Simulation summary

Li2PbGeS4 in I-42m by r2SCAN shifted to the HSE06 gap+SOC -> calculated E_onset − E_g 0.06 eV, direct absorption edge (α = 10 μm⁻¹) 2.73 eV, α_dir(589 nm) 0.00 per μm, ideal solar cell efficiency for a 0.5 μm thick absorber with direct absorption only 17.3 %
GaSeF in Pnnm by r2SCAN+rVV10 -> density-of-states mass m_d* for holes 2.6 m_0, N_v at 300 K 1.1e+20 cm⁻³, energy offset between the first and second valence bands 0.05 eV
Cs3Pr2ErTe6 in C2/m by r2SCAN+rVV10 (remark: 4f levels left out) -> E_above_hull 5 meV atom⁻¹, volumetric mass density 5.51 g/cc, formation energy with SOC -1.655 eV per atom
Zr3NiIr2Ga2Al in Amm2 by r²SCAN -> average atomic basin volume of zirconium from Bader analysis 13.3 Å^3, average atomic basin volume of nickel from Bader analysis 18.5 Å^3, average atomic basin volume of iridium from Bader analysis 25.5 Å^3, average atomic basin volume of gallium from Bader analysis 16.0 Å^3, average atomic basin volume of aluminum from Bader analysis 8.9 Å^3
K3AgF4 in I4/mmm by HSE06 -> calculated bandgap energy 4.38 eV
Y2Rh2Au in P4/mbm by r²SCAN -> optical reflectivity R at 450 nm 56 %, optical reflectivity R at 550 nm 57 %, optical reflectivity R at 633 nm 59 %, optical reflectivity R at 650 nm 59 %
YRhSi in Pnma by r²SCAN -> density of states at the Fermi level 0.42 per eV per atom
Zr2Ni3Zn in P63/mmc by r²SCAN -> formation energy per atom -0.38 eV per atom
Zn2GaO2N in Cmc21 by r²SCAN -> electron m* (∥ c) 0.19 m_0, electron effective mass along [010] 0.20 m_0, a-axis electron effective mass 0.20 m_0
NaDyS2 in R-3m by r²SCAN -> basal-plane hole effective mass 0.79 m_0, c-axis hole effective mass 2.5 m_0
WNi2Rh3 in Cmmm by r²SCAN -> abs. cross section per particle volume (small sphere in water, 400–700 nm) 7.9 μm²/μm³, abs. cross section per particle volume (small sphere in water, 700–1350 nm) 2.7 μm²/μm³
Cs2KAuF6 in Fm-3m by r²SCAN -> main component V_zz of the EFG tensor at F 13.1 ×10²¹ V/m², EFG asymmetry parameter η at the F site 0.00
SrAgHg2F8 in I-4m2 by r²SCAN -> on-site magnetic moment m_Ag 0.58 μB, on-site magnetic moment m_F 0.05 μB
SrCo4As12 in Im-3 by r²SCAN -> μ_0M_s 0.080 T, spin polarization at the Fermi level 100 %
Sc4SnBiN2 in P-6m2 by r²SCAN -> optical reflectivity R at 450 nm 47 %, optical reflectivity R at 550 nm 54 %, optical reflectivity R at 633 nm 55 %, optical reflectivity R at 650 nm 55 %
Mg3Ag3Al2 in Immm by r²SCAN -> volumetric mass density 5.28 g/cc
TiVB4 in P6/mmm by r²SCAN -> atomic volume 8.1 Å^3/atom
Zr3NbC4 in R-3m by r²SCAN -> G 187 GPa, elastic modulus (E) 450 GPa, Poisson's coefficient ν 0.20, volumetric mass density 6.85 g/cc, modulus of hydrostatic compression 250 GPa, universal anisotropy index A^U 0.02
Ag2SbBS4 in Pmn21 by HSE06 -> calculated smallest direct gap 2.09 eV, calculated E_gap with SO coupling 1.88 eV, calculated SOC-corrected minimum direct gap 2.04 eV
NaPdTeO6 in P-31c by r²SCAN -> main component V_zz of the EFG tensor at Na -0.42 ×10²¹ V/m², EFG asymmetry parameter η at the Na site 0.00, abs(C_Q) for Na 1.05 MHz, highest zero-field quadrupole resonance frequency of the Na nuclei 0.527 MHz, main component V_zz of the EFG tensor at Te 6.37 ×10²¹ V/m², EFG asymmetry parameter η at the Te site 0.00
Y2TaRu5Si2 in P4/mbm by r²SCAN -> minimum Ru–Si interatomic distance 2.38 Å, minimum Ta–Ru interatomic distance 2.72 Å, minimum Y–Si interatomic distance 2.85 Å
CsSrHF2 in P4/mmm by r²SCAN -> atomic volume 21.9 Å^3/atom
ScHfPd2 in Fm-3m by r²SCAN -> formation energy per atom -0.74 eV per atom
TiMnPd4 in C2/m by r²SCAN -> atomic volume 14.9 Å^3/atom